[DFT-HSE06] Cs3Sc2Te6Tm (C2/m, #12) (remark: 4f levels left out): calculated band-gap energy = 1.65 eV
[DFT-r2SCAN] AuMgScSn (Pmmm, #47): calculated band-gap energy = 0.00 eV